Formula & Case & Method & Remark & Result \\
\hline
a-HfO2 slab with 6.7 surface OH per nm² & reaction [C6H6N]* + Hf(OiPr)4 → OiPr* + [C6H6N]Hf(OiPr)3 (Hf(OiPr)4 = tetraisopropoxohafnium) at a full inhibitor layer of aniline (bound by aniline + OH* → C6H6N* + H2O; 4.2 per nm²), less one molecule per cell,, 1.19 nm² supercell & optB88-vdW//r2SCAN+rVV10 & not checked against measurements; crowded by its periodic images; from a constrained structure, not a true saddle; one patch of a glass that a learned potential made & energy barrier with respect to the adsorbed state 0.63 eV \\
bare C54-TiSi2(001) & reaction HfCp(OMe)3 → Hf(OMe)3* + C5H5* (HfCp(OMe)3 = (cyclopentadienyl)trimethoxohafnium), 1.57 nm² cell & optB88-vdW//r2SCAN+rVV10 & r2SCAN+rVV10 missed its lab check on barriers; a higher saddle may lie on the way; the saddle may be that of another motion; the slab has a lower form & energy barrier with respect to the adsorbed state 0.56 eV; apparent barrier (transition state vs. separated reactants) -2.84 eV \\
pristine TiN(100) & reaction C2H5S* → C2H4 + SH* at a full inhibitor layer of diethyl disulfide (bound by Et2S2 → 2 C2H5S*; 2.8 per nm²), 1.78 nm² supercell & rev-vdW-DF2//r2SCAN+rVV10 & r2SCAN+rVV10 missed its lab check on layers' densities and losses; a lower path may exist & Ea 2.05 eV \\
β-Si3N4(0001) terminated with 6.0 Cl/nm² and 6.0 NH/nm² & reaction Cl* + RuO4 → RuO4Cl* (bound by one of its O in the place of that Cl), 1.50 nm² supercell & r2SCAN+rVV10 & this method missed its lab check on barriers; a lower path may exist & energy barrier with respect to the adsorbed state 1.77 eV; apparent barrier (transition state vs. separated reactants) 1.49 eV \\
bare Mo(110) & reaction C8H17S* → C8H17* + S* at a full inhibitor layer of 1-octanethiol (bound by OctSH → C8H17S* + ½ H2; 5.9 per nm²), 1.54 nm² cell & r2SCAN+rVV10 & this method missed its lab check on layers' densities and losses & Ea 0.73 eV \\
(2×1)-reconstructed Si(100) with each dimer capped by one OH and one H (OH groups all on the same side of the row) & reaction O-H* + Ru(tmm)(CO)3 → O-Ru(CO)3(tmm·H)* (Ru(tmm)(CO)3 = tricarbonyl(trimethylenemethane)ruthenium), 1.18 nm² supercell & HSE06-D3(BJ)//r2SCAN+rVV10 & r2SCAN+rVV10 missed its lab check on barriers & energy barrier with respect to the adsorbed state 1.11 eV; apparent barrier (transition state vs. separated reactants) 0.49 eV \\
(101) face of α-cristobalite (SiO2) bearing 4.9 NH2 groups per square nanometer & reaction Ru(tmm)(CO)3 → Ru(tmm)(CO)2* + CO (Ru(tmm)(CO)3 = tricarbonyl(trimethylenemethane)ruthenium), 1.63 nm² supercell & optB88-vdW//r2SCAN+rVV10 & r2SCAN+rVV10 missed its lab check on barriers; a lower path may exist; the slab has a lower form; the surface is metastable, as it has a lower form & energy barrier with respect to the adsorbed state 1.48 eV; apparent barrier (transition state vs. separated reactants) 0.79 eV \\
Ru(0001) with 1 ML of H in fcc hollow sites & reaction MoF6 → MoF5* + F*, 1.01 nm² supercell & rev-vdW-DF2//r2SCAN+rVV10 & r2SCAN+rVV10 missed its lab check on barriers; a structure isn't fully relaxed; the saddle may be that of another motion & energy barrier with respect to the adsorbed state 1.69 eV \\
hydroxylated h-La2O3(0001) with 10.0 OH nm⁻² & reaction O-H* + HfCp(NMe2)3 → O-Hf(NMe2)3* + CpH (HfCp(NMe2)3 = (cyclopentadienyl)tris(dimethylamido)hafnium), 1.20 nm² supercell & optB88-vdW//r2SCAN+rVV10 & r2SCAN+rVV10 missed its lab check on barriers; a lower path may exist; includes a rearrangement of the surface; other bonds change too; the slab has a lower form; the surface has many forms, and lower ones may exist & energy barrier with respect to the adsorbed state 0.66 eV \\
amorphous MoO3 surface bearing 4.1 OH groups per square nanometer, a model of the native oxide on Mo metal & reaction O-H* + Mo(C6H6)2 → O-Mo(C6H6)(C6H6·H)*, 1.46 nm² supercell & HSE06-D3(BJ)//r2SCAN+rVV10 & r2SCAN+rVV10 missed its lab check on barriers; a higher saddle may lie on the way; a lower path may exist; a structure isn't fully relaxed; an unconfirmed saddle; one patch of a glass that a learned potential made & energy barrier with respect to the adsorbed state 1.47 eV; apparent barrier (transition state vs. separated reactants) -0.77 eV \\
Si0.5Ge0.5(100)-(2×1), with one H on each dimer atom & reaction Ge-H* + B2H6 → Ge-B2H5* + H2, 1.22 nm² cell & optB88-vdW//r2SCAN+rVV10 & r2SCAN+rVV10 missed its lab check on barriers; one random arrangement of the alloy; other bonds change too & energy barrier with respect to the adsorbed state 1.31 eV; apparent barrier (transition state vs. separated reactants) 1.04 eV \\
a-Al2O3 slab with 7.2 surface OH per nm² & reaction O-H* + RuO4 → O-RuO3(OH)*, 1.11 nm² supercell & HSE06-D3(BJ)//r2SCAN+rVV10 & r2SCAN+rVV10 missed its lab check on barriers; includes a surface proton's move; its electronic state is in doubt; one patch of a glass that a learned potential made; the slab has a lower form & energy barrier with respect to the adsorbed state 1.84 eV \\